First-principles data

When Cr2Al3 [P4132] is calculated with PBEsol+DMFT, the max. long-lived d moment (PM state) is 0.431 μ_B, the largest instantaneous d-electron local moment is 2.027 μ_B and the quasiparticle mass renormalization is 1.383.
We ran r2SCAN on the (110) surface of BaZrF6 [Cmme] (9.5 Å film) and found that its ionization energy is 8.81 eV.